melt-quenched amorphous InGaZnO4 (quench rate 270 K/ps), O atom (bonded to 1 Ga and 2 Zn; 1.72 Å from the defect) at interstitial H (charge -1; as a hydroxyl; nearest metals Ga at 2.6 Å, Zn at 2.6 Å, Ga at 2.7 Å, Zn at 2.7 Å and In at 3.0 Å) by r²SCAN (remark: not checked against measurements; a learned potential made the glass; it may ionize in a larger cell; metals trap two of the electrons, and in HSE06 such forms are almost never as stable as charge +1; includes a lasting rearrangement of the glass; without the cell's charged background, about 0.2 eV higher per unit of positive charge; with the core hole its sign may differ) → initial-state O 1s core-level binding energy shift relative to the O average in the defect-free film 0.28 eV, O 1s binding energy shift in the initial-state approximation, relative to the same atom without the defect 0.95 eV